{"compound": "the reaction NH3* → NH2* + H* on Ru(10-15)", "method": "harmonic transition-state theory on RPBE//rev-vdW-DF2", "log10(k1/s⁻¹), forward step, T = 200 °C": 3.9, "log10(k1/s⁻¹), forward step, T = 300 °C": 5.3, "log10(k1/s⁻¹), forward step, T = 400 °C": 6.4, "log10(k_rev/s⁻¹) at 300 °C, per site at unit coverages": 0.5, "log10 of the reaction probability per incident gas molecule at 300 °C": -3.1}
{"compound": "dissociation of adsorbed MoCl₄ into adsorbed MoCl₃ and Cl on H-precovered Mo(110) (5.3 H atoms per nm²)", "system": "supercell area of 1.12 nm²", "method": "harmonic transition-state theory on rev-vdW-DF2", "remark": "this method missed its lab check on clean surfaces' barriers; it may split as it lands; the barrier may be too low, as DFT didn't follow the whole path; may be too fast, as any rise to the separated fragments isn't counted", "log10(k1/s⁻¹), forward step, T = 200 °C": 9.4, "log10(k1/s⁻¹), forward step, T = 300 °C": 10.0, "log10(k1/s⁻¹), forward step, T = 400 °C": 10.4}